Computed values

At the DFT (r2SCAN) level, an extra magnesium atom in compacted amorphous SiO2 (charge +2, mean over cells' lowest sites) (remark: the glass is a bond-switching model) shows a Mg Bader charge of 1.79 e and a net spin moment of 0 μ_B.
According to DFT (r2SCAN), a silicon substitutional on hafnium adjacent to a magnesium substitutional on hafnium in baddeleyite-type HfO2 (charge -2, atom: Mg with 6 O at 1.98 to 2.19 Å, part of the defect) has a ground-state Bader charge of Mg of 1.70 e.
At the DFT (r2SCAN) level, a vacancy of O in MgO (Fm-3m) (charge +2, atom: Mg with 5 O at 1.95 to 2.07 Å, 2.3 Å from the defect) shows a ground-state Bader charge of Mg of 1.65 e and a defect-induced change in the Bader charge on magnesium of -0.02 e.
According to DFT (r2SCAN), a magnesium substitutional on silicon adjacent to an arsenic substitutional on silicon in low quartz (SiO2) (charge -1, atom: Mg with 4 O at 1.86 to 1.99 Å, part of the defect) has a ground-state Bader charge of Mg of 1.67 e.
At the DFT (r2SCAN) level, Mg on Ir's site at the intrinsic stacking fault on (111) in Ir (Fm-3m, no. 225) shows a Bader charge of Mg at the site nearest the fault plane of 1.64 e, a dNN(Mg), site closest to fault plane of 2.723 Å, a Q_Bader(Mg), far from the fault of 1.64 e, a shortest bond length of Mg in the bulk-like region away from the fault of 2.722 Å and a relaxation volume at a bulk-like site far from the fault plane of 0.6 Å3.
At the DFT (r2SCAN) level, interstitially incorporated Mg in amorphous SiO2 (charge +2, mean over cells) (remark: a learned potential made the glass) shows a Q_Bader(Mg) at the saddle point of the migration path of 1.79 e, a total magnetic moment at the transition state of migration of 0 μ_B, a minimum Mg–neighbour separation at the saddle point of the migration path of 1.95 Å and a deformation energy of the glass at the diffusion transition state of 2.24 eV.
According to DFT (r2SCAN), Mg on Zn's site next to Sn on Zn's site in wurtzite ZnO (P63mc) (charge +2, atom: Mg with 4 O at 1.93 to 2.03 Å, part of the defect) has a ground-state Bader charge of Mg of 1.66 e.
According to DFT (r2SCAN), Mg on Ga's site at the I2 stacking fault on (0001) in GaN (P63mc) (charge -1) has a Bader charge of Mg at the site nearest the fault plane of 1.69 e, a dNN(Mg), site closest to fault plane of 2.031 Å, a Q_Bader(Mg), far from the fault of 1.70 e and a shortest bond length of Mg in the bulk-like region away from the fault of 2.033 Å.